First-principles data

According to r2SCAN meta-GGA, Pb<sub>3</sub>ZnSe<sub>4</sub> (P-43m) has an absorption edge at α = 10 μm⁻¹ of 1.857 eV, a reflectance (589 nm) of 31.85 %, an index of refraction n for 589 nm light of 3.380, an optical extinction coefficient at a wavelength of 589 nm of 0.810, an index of refraction n for 193 nm light of 1.243 and an optical extinction coefficient at a wavelength of 193 nm of 1.625.
At the r2SCAN meta-GGA level, Mg2Nb2O7 (C2/m) shows an absorption edge at α = 10 μm⁻¹ of 4.495 eV, a reflectance (589 nm) of 11.47 %, an index of refraction n for 589 nm light of 2.025, an optical extinction coefficient at a wavelength of 589 nm of 0.000, an index of refraction n for 193 nm light of 2.128 and an optical extinction coefficient at a wavelength of 193 nm of 0.653.
According to GGA-PBEsol, Bi2LaAlO6 (R3) has an absorption edge at α = 10 μm⁻¹ of 2.967 eV, a reflectance (589 nm) of 22.12 %, an index of refraction n for 589 nm light of 2.776, an optical extinction coefficient at a wavelength of 589 nm of 0.000, an index of refraction n for 193 nm light of 1.948 and an optical extinction coefficient at a wavelength of 193 nm of 1.596.
At the B3PW91 level, ZnMoO<sub>4</sub> (P2/c) shows an absorption edge at α = 10 μm⁻¹ of 4.566 eV, a reflectance (589 nm) of 16.70 %, an index of refraction n for 589 nm light of 2.382, an optical extinction coefficient at a wavelength of 589 nm of 0.000, an index of refraction n for 193 nm light of 2.077 and an optical extinction coefficient at a wavelength of 193 nm of 1.694.
At the HSE06+D3(BJ) level, Te<sub>2</sub>O<sub>3</sub>F<sub>2</sub> (P-1) (uniaxially strained by +1.2% along [100]) shows an absorption edge at α = 10 μm⁻¹ of 4.968 eV, a reflectance (589 nm) of 11.64 %, an index of refraction n for 589 nm light of 2.036, an optical extinction coefficient at a wavelength of 589 nm of 0.000, an index of refraction n for 193 nm light of 2.185 and an optical extinction coefficient at a wavelength of 193 nm of 1.125.
At the evGW0@PBEsol level, rhombohedral double perovskite Ba<sub>2</sub>BiTaO<sub>6</sub> shows an absorption edge at α = 10 μm⁻¹ of 4.269 eV, a reflectance (589 nm) of 14.75 %, an index of refraction n for 589 nm light of 2.247, an optical extinction coefficient at a wavelength of 589 nm of 0.000, an index of refraction n for 193 nm light of 2.723 and an optical extinction coefficient at a wavelength of 193 nm of 1.426.
According to r2SCAN meta-GGA, In<sub>2</sub>Al<sub>6</sub>Sb<sub>5</sub>As<sub>3</sub> (P3m1) ((0001) biaxial strain, ε = -0.5%) has an absorption edge at α = 10 μm⁻¹ of 2.490 eV, a reflectance (589 nm) of 33.82 %, an index of refraction n for 589 nm light of 3.767, an optical extinction coefficient at a wavelength of 589 nm of 0.208, an index of refraction n for 193 nm light of 1.075 and an optical extinction coefficient at a wavelength of 193 nm of 2.395.
According to HLE17, chalcopyrite CdGeP<sub>2</sub> ((110) biaxial strain, ε = +2.4%) has an absorption edge at α = 10 μm⁻¹ of 1.935 eV, a reflectance (589 nm) of 38.91 %, an index of refraction n for 589 nm light of 4.072, an optical extinction coefficient at a wavelength of 589 nm of 0.968, an index of refraction n for 193 nm light of 1.558 and an optical extinction coefficient at a wavelength of 193 nm of 2.238. Measurements on unstrained CdGeP2 (chalcopyrite, I-42d) find a refractive index of 3.15 (at 10600 nm).
According to HSE06 hybrid DFT, As<sub>2</sub>SeO<sub>6</sub> (Ccce) has an absorption edge at α = 10 μm⁻¹ of 3.576 eV, a reflectance (589 nm) of 21.59 %, an index of refraction n for 589 nm light of 2.736, an optical extinction coefficient at a wavelength of 589 nm of 0.000, an index of refraction n for 193 nm light of 2.568 and an optical extinction coefficient at a wavelength of 193 nm of 1.786.
At the r2SCAN meta-GGA level, Ni2In-type SrF<sub>2</sub> (P6<sub>3</sub>/mmc) (at 12 gigapascals) shows an absorption edge at α = 10 μm⁻¹ of 8.664 eV, a reflectance (589 nm) of 5.279 %, an index of refraction n for 589 nm light of 1.597, an optical extinction coefficient at a wavelength of 589 nm of 0.000, an index of refraction n for 193 nm light of 1.712 and an optical extinction coefficient at a wavelength of 193 nm of 0.000. Experiment gives SrF2 (Fm-3m) at ambient pressure a refractive index of 1.44 (nominal over transparency range).
According to GGA-PBEsol, Ag4C4N4Te3S (Pm) (+3% biaxial strain in the (001) plane) has an absorption edge at α = 10 μm⁻¹ of 2.624 eV, a reflectance (589 nm) of 19.57 %, an index of refraction n for 589 nm light of 2.575, an index of refraction n for 193 nm light of 1.666 and an optical extinction coefficient at a wavelength of 193 nm of 1.036.
At the HSE06 hybrid DFT level, NaZrPO<sub>5</sub> (C2/c) shows an absorption edge at α = 10 μm⁻¹ of 6.384 eV, a reflectance (589 nm) of 7.171 %, an index of refraction n for 589 nm light of 1.732, an optical extinction coefficient at a wavelength of 589 nm of 0.000, an index of refraction n for 193 nm light of 2.387 and an optical extinction coefficient at a wavelength of 193 nm of 0.186.
According to TASK, α-PbO2-type SnO<sub>2</sub> (Pbcn) (uniaxially strained by +1.2% along [001]) has an absorption edge at α = 10 μm⁻¹ of 4.984 eV, a reflectance (589 nm) of 9.322 %, an index of refraction n for 589 nm light of 1.879, an optical extinction coefficient at a wavelength of 589 nm of 0.000, an index of refraction n for 193 nm light of 2.096 and an optical extinction coefficient at a wavelength of 193 nm of 0.332. As measured, unstrained SnO2 (P42/mnm) has a refractive index of 1.997 (at 589 nm).
At the r2SCANh level, Al4CO4 (Cmc21) (+1% uniaxial strain along [100], other dimensions held) shows an absorption edge at α = 10 μm⁻¹ of 5.886 eV, a reflectance (589 nm) of 7.689 %, an index of refraction n for 589 nm light of 1.767, an optical extinction coefficient at a wavelength of 589 nm of 0.000, an index of refraction n for 193 nm light of 2.188 and an optical extinction coefficient at a wavelength of 193 nm of 0.198. Measurements on unstrained Al4CO4 (orthorhombic) find a refractive index of 1.985 (at 589 nm, least principal value).
According to rev-vdW-DF2, CSe<sub>2</sub> (Cmce) has an absorption edge at α = 10 μm⁻¹ of 2.177 eV, a reflectance (589 nm) of 34.80 %, an index of refraction n for 589 nm light of 3.864, an optical extinction coefficient at a wavelength of 589 nm of 0.216, an index of refraction n for 193 nm light of 1.497 and an optical extinction coefficient at a wavelength of 193 nm of 0.326.
According to HSE06 hybrid DFT, ordered CdS<sub>0.8</sub>Se<sub>0.2</sub> (I4/m) (uniaxially strained by -1% along [001]) has an absorption edge at α = 10 μm⁻¹ of 3.208 eV, a reflectance (589 nm) of 24.68 %, an index of refraction n for 589 nm light of 2.975, an optical extinction coefficient at a wavelength of 589 nm of 0.004, an index of refraction n for 193 nm light of 1.671 and an optical extinction coefficient at a wavelength of 193 nm of 2.021.
At the HSE06 hybrid DFT level, Sc2TaNbO8 (P2) shows an absorption edge at α = 10 μm⁻¹ of 5.593 eV, a reflectance (589 nm) of 13.46 %, an index of refraction n for 589 nm light of 2.159, an optical extinction coefficient at a wavelength of 589 nm of 0.000, an index of refraction n for 193 nm light of 2.990 and an optical extinction coefficient at a wavelength of 193 nm of 0.976.
At the DFT-LDA level, 6H-SiC (P63mc) shows an absorption edge at α = 10 μm⁻¹ of 4.537 eV, a reflectance (589 nm) of 22.80 %, an index of refraction n for 589 nm light of 2.827, an optical extinction coefficient at a wavelength of 589 nm of 0.000, an index of refraction n for 193 nm light of 3.818 and an optical extinction coefficient at a wavelength of 193 nm of 1.827. In experiments on it, the refractive index is 2.8 (6H, at 400 nm).
At the r2SCAN meta-GGA level, RbAlS<sub>2</sub> (Ama2) shows an absorption edge at α = 10 μm⁻¹ of 4.941 eV, a reflectance (589 nm) of 9.597 %, an index of refraction n for 589 nm light of 1.898, an optical extinction coefficient at a wavelength of 589 nm of 0.000, an index of refraction n for 193 nm light of 2.498 and an optical extinction coefficient at a wavelength of 193 nm of 1.052.
According to HSE06+D3(BJ), CuF<sub>3</sub> (C2/m) ([010]–[001] shear strain: +1.5%) (remark: doubtful: the result may have an error that comes from the set-up or the analysis) has an absorption edge at α = 10 μm⁻¹ of 4.034 eV, a reflectance (589 nm) of 8.694 %, an index of refraction n for 589 nm light of 1.836, an index of refraction n for 193 nm light of 0.673 and an optical extinction coefficient at a wavelength of 193 nm of 0.945.
According to GGA-PBEsol, Pd<sub>3</sub>ZnO<sub>6</sub> (Cmmm) has an absorption edge at α = 10 μm⁻¹ of 1.319 eV, a reflectance (589 nm) of 47.35 %, an index of refraction n for 589 nm light of 3.717, an optical extinction coefficient at a wavelength of 589 nm of 2.447, an index of refraction n for 193 nm light of 1.366 and an optical extinction coefficient at a wavelength of 193 nm of 1.640.
According to DD-r2SCANH, SiCl<sub>4</sub> (C2/c) has an absorption edge at α = 10 μm⁻¹ of 10.16 eV, a reflectance (589 nm) of 4.876 %, an index of refraction n for 589 nm light of 1.567, an optical extinction coefficient at a wavelength of 589 nm of 0.000, an index of refraction n for 193 nm light of 1.673 and an optical extinction coefficient at a wavelength of 193 nm of 0.000.
At the B3PW91 level, GaAlSTeSe (P1) (-0.5% biaxial strain in the (100) plane) shows an absorption edge at α = 10 μm⁻¹ of 3.688 eV, a reflectance (589 nm) of 19.62 %, an index of refraction n for 589 nm light of 2.590, an optical extinction coefficient at a wavelength of 589 nm of 0.000, an index of refraction n for 193 nm light of 2.755 and an optical extinction coefficient at a wavelength of 193 nm of 2.091.
According to HSE06 hybrid DFT, wurtzite GaAs (P63mc) has an absorption edge at α = 10 μm⁻¹ of 2.799 eV, a reflectance (589 nm) of 30.04 %, an index of refraction n for 589 nm light of 3.418, an optical extinction coefficient at a wavelength of 589 nm of 0.155, an index of refraction n for 193 nm light of 1.939 and an optical extinction coefficient at a wavelength of 193 nm of 2.917. Experiment gives GaAs (cubic -43m, F-43m) a refractive index of 3.6.
At the HSE06 hybrid DFT level, MgPb<sub>3</sub>S<sub>3</sub>Se (R3m) (+4.5% biaxial (0001) strain at constant perpendicular cell length) shows an absorption edge at α = 10 μm⁻¹ of 2.477 eV, a reflectance (589 nm) of 36.03 %, an index of refraction n for 589 nm light of 4.000, an optical extinction coefficient at a wavelength of 589 nm of 0.124, an index of refraction n for 193 nm light of 0.998 and an optical extinction coefficient at a wavelength of 193 nm of 1.542.
At the HLE17 level, ordered AlP<sub>0.4</sub>As<sub>0.6</sub> (I-4m2) (at 1 gigapascals) shows an absorption edge at α = 10 μm⁻¹ of 3.618 eV, a reflectance (589 nm) of 23.43 %, an index of refraction n for 589 nm light of 2.877, an optical extinction coefficient at a wavelength of 589 nm of 0.000, an index of refraction n for 193 nm light of 1.878 and an optical extinction coefficient at a wavelength of 193 nm of 2.818.
According to GW (G0W0@r2SCAN), BeCu<sub>2</sub>GeS<sub>4</sub> (I-4) (-1.5% biaxial (001) strain at constant perpendicular cell length) has an absorption edge at α = 10 μm⁻¹ of 2.744 eV, a reflectance (589 nm) of 24.63 %, an index of refraction n for 589 nm light of 2.971, an optical extinction coefficient at a wavelength of 589 nm of 0.001, an index of refraction n for 193 nm light of 2.777 and an optical extinction coefficient at a wavelength of 193 nm of 1.732.
According to HSE06 hybrid DFT, NaLiSnTeO6 (R3) has an absorption edge at α = 10 μm⁻¹ of 5.708 eV, a reflectance (589 nm) of 6.979 %, an index of refraction n for 589 nm light of 1.718, an optical extinction coefficient at a wavelength of 589 nm of 0.000, an index of refraction n for 193 nm light of 2.001 and an optical extinction coefficient at a wavelength of 193 nm of 0.312.
At the MVS level, BiSeBr (P2<sub>1</sub>/m) shows an absorption edge at α = 10 μm⁻¹ of 3.173 eV, a reflectance (589 nm) of 23.48 %, an index of refraction n for 589 nm light of 2.881, an optical extinction coefficient at a wavelength of 589 nm of 0.000, an index of refraction n for 193 nm light of 0.917 and an optical extinction coefficient at a wavelength of 193 nm of 2.315.
According to r2SCAN meta-GGA, Cs<sub>2</sub>LiAlH<sub>6</sub> (Fm-3m) has an absorption edge at α = 10 μm⁻¹ of 4.654 eV, a reflectance (589 nm) of 11.02 %, an index of refraction n for 589 nm light of 1.994, an optical extinction coefficient at a wavelength of 589 nm of 0.000, an index of refraction n for 193 nm light of 1.743 and an optical extinction coefficient at a wavelength of 193 nm of 1.708.
According to HSE06+D3(BJ), AuCuBi<sub>2</sub>O<sub>2</sub>S<sub>2</sub> (P-4m2) has an absorption edge at α = 10 μm⁻¹ of 2.167 eV, a reflectance (589 nm) of 34.87 %, an index of refraction n for 589 nm light of 3.855, an optical extinction coefficient at a wavelength of 589 nm of 0.324, an index of refraction n for 193 nm light of 2.533 and an optical extinction coefficient at a wavelength of 193 nm of 2.091.
At the DD-r2SCANH level, Fr3RbBrCl3 (Amm2) shows an absorption edge at α = 10 μm⁻¹ of 8.076 eV, a reflectance (589 nm) of 4.368 %, an index of refraction n for 589 nm light of 1.528, an optical extinction coefficient at a wavelength of 589 nm of 0.000, an index of refraction n for 193 nm light of 1.680 and an optical extinction coefficient at a wavelength of 193 nm of 0.000.